DFT results

Cu3Ag3O2 (space group P1) was studied in DFT-PBEsol, where its formation energy equals -0.11 eV atom⁻¹.

Within DFT-HSE06, AgCl (space group R3m) (remark: doubtful: it includes the strain energy of another functional's geometry) is found to have a formation energy of -0.60 eV atom⁻¹. Experimentally, AgCl (Fm-3m) has a formation enthalpy of -127.1 kJ/mol (298 K).

Within DFT (LDA), B5N4P (space group I-4m2) (remark: doubtful: it includes the strain energy of another functional's geometry) is found to have a formation energy of -1.04 eV atom⁻¹.

A two-dimensional structure of TaSn2S4Se2 (space group C2/m) (1L) was studied in HSE06+D3(BJ) (remark: doubtful: it includes the strain energy of another functional's geometry), where its formation energy equals -0.55 eV atom⁻¹.

HgAsP (space group R3m) was studied in DFT-HSE06 (remark: doubtful: it includes the strain energy of another functional's geometry), where its formation energy equals 0.05 eV atom⁻¹.

Within PET-OMAD-S (machine-learned potential), intermetallic Y3Sc3RhPb2 (space group P-62m) is found to have a formation energy of -0.60 eV atom⁻¹.

Within SevenNet-0 (machine-learned potential), Hg2Zn2S3Se (space group Cm) is found to have a formation energy of -0.44 eV atom⁻¹.

Na4LiRuO4 (space group C2) was studied in DFT-PBEsol, where its formation energy equals -1.31 eV atom⁻¹.

Within r²SCAN+D3(BJ), Ga2Te3Se2 (space group C2/m) is found to have a formation energy of -0.35 eV atom⁻¹.

Within PET-OMat-S (machine-learned potential), Na2TlPS4 (space group I-42m) is found to have a formation energy of -0.73 eV atom⁻¹.

Within DFT-r2SCAN, CuNi3V4O14 (copper nickel vanadium oxide) (space group P1) is found to have a formation energy of -2.01 eV atom⁻¹.

MnRhTe (manganese rhodium telluride) (space group F-43m) was studied in DFT-HSE06 (remark: doubtful: it includes the strain energy of another functional's geometry), where its formation energy equals -0.61 eV atom⁻¹.